Simulation summary

SrMg₅SeS₅ (space group P1) was studied in ωB97X, where its calculated band gap equals 8.72 eV.
Within PBEsol, the (001) surface of Rh5Pt4 (space group I4/mmm) (5.8 Å film) is found to have a calculated band gap of 0.00 eV.
Within r²SCAN+D3(BJ), a (1 0 0)-oriented InGa₃Al₂N₆ surface (space group C2) (9.6 Å thin film) is found to have a calculated band gap of 1.90 eV.
A film, in (110) orientation, of Ba₃Zn₂Ge₄ (around 8 Å in thickness, indices relative to the ordered structure's axes, outermost Zn exchanged for Cd) was studied in r²SCAN, where its calculated band gap equals 0.00 eV.